Calculated properties

r²SCAN run on tetragonal Ta5Si3, Ni in an interstitial position finished: E_b of one added Ni atom = -3.21 eV, relaxation volume of one Ni interstitial = 15.3 Å³, M_tot(host cell + one Ni atom) − M_tot(host cell) = 0.00 μ_B
an estimate of Ce³⁺'s light (r2SCAN+U ΔSCF and a learned potential's force constants) run on tetragonal Ca2AlO3Br (P4/nmm, No. 129) finished: estimated Stokes shift of the Ce³⁺ emission = 0.19 eV, est. emission FWHM per band (Ce³⁺ doublet, 300 K) = 170 meV
r2SCAN+rVV10 run on AgIn2I3 (Pnma), (011) surface finished: specific surface energy = 0.2 J/m2
r²SCAN run on CdMnCr4S8 (F-43m) finished: net magnetic moment μ = 0.5 Bohr magnetons per atom
DD-RSH-CAM with spin-orbit coupling run on monoclinic RbAg3Te2 (C2/m, No. 12) finished: theoretical energy gap = 1.2 eV
r2SCAN+rVV10 run on monoclinic CuNb4Te2Se6 (C2/m, No. 12) finished: calculated density = 6.74 g cm⁻³, signed distance to the hull of all other phases (positive above) = 42 meV/atom, cohesive energy = 4.82 eV/atom, Fermi-level density of states = 0.46 per eV per atom
r2SCAN+U run on monoclinic Mg7NiMo16O32 (C2, No. 5) finished: V/N = 12 A^3/atom
r2SCAN+D4 run on orthorhombic WO2Cl2 (Pmc21, No. 26) finished: vacuum potential step across an isolated monolayer = 0.00 eV
HSE run on monoclinic Cu2CdGeTe2S2 (C2, No. 5) finished: theoretical lowest direct bandgap = 1.04 eV, theoretical band gap in the presence of spin-orbit coupling = 0.96 eV
r²SCAN run on arsenopyrite-type RuAsS finished: formation energy from the elements = -0.6 eV/atom
r2SCAN+U run on cubic Ca7Ce8Re8TlH48 (F-43m, No. 216) (remark: the magnetic order is undecided) finished: net magnetic moment μ = 0.1 Bohr magnetons per atom
r²SCAN run on tetragonal Sc5ZrCu4 (P4mm, No. 99), elements: metals finished: minimum anti-site pair energy = -0.10 eV
the study of doping limits (r2SCAN+rVV10, against HSE06's band edges) run on orthorhombic GaAsTe (Pnma, No. 62) finished: n-type Fermi-level limit below E_C = 0.00 eV, VBM-referenced Fermi energy at the hole-doping limit = 0.14 eV, lower of the two doping limits, each measured into the gap from its band edge = 0.00 eV
r2SCAN+rVV10 run on monoclinic Ag8Hg3Ge4RuTe8S8 (C2, No. 5) finished: calculated density = 6.23 g cm⁻³, signed distance to the hull of all other phases (positive above) = 120 meV/atom, cohesive energy = 3.10 eV/atom
r²SCAN run on orthorhombic ZnGa3ON3 (Pmn21, No. 31) finished: calculated density = 6.01 g cm⁻³, signed distance to the hull of all other phases (positive above) = 5 meV/atom, cohesive energy = 4.30 eV/atom
r2SCAN+rVV10 run on Sr2YbNbO6 (P21/c), (10-1) surface finished: E_vac − E_VBM = 5.4 eV
G₀W₀@r2SCAN run on monoclinic ZnMoO4 (P2/c, No. 13) finished: offset of the lowest direct bandgap above the fundamental bandgap in one-shot GW before excitonic corrections = 0.00 eV
r²SCAN run on orthorhombic Sm2AlGe3 (Pnma, No. 62) finished: compression modulus = 77 GPa
r2SCAN+rVV10 run on Li17Ag3Sn6 (P31m), (0001) surface finished: specific surface energy = 0.6 J/m2
HSE run on orthorhombic PbAlO(BO3) (Pnma, No. 62) finished: net magnetic moment μ = 0.0 Bohr magnetons per atom
r²SCAN run on monoclinic Er2FeSi2 (C2/m, No. 12) (remark: 4f levels left out) finished: theoretical energy gap = 0.0 eV
r²SCAN run on tetragonal RaSr3Ti4O12 (P4/mmm, No. 123) finished: formation energy from the elements = -3.4 eV/atom
r²SCAN run on Tl2ZnSnSe4 (I-42m), (110) surface finished: specific surface energy = 0.1 J/m2
the study of a defect (r2SCAN, against HSE06's band edges) run on CaY2O4 (Fd-3m), interstitial Ho finished: mid-gap defect formation energy in the most favourable chemical-potential limit = -2.28 eV, interstitial E_f at E_F = E_g/2 (elemental chemical potential) = -2.49 eV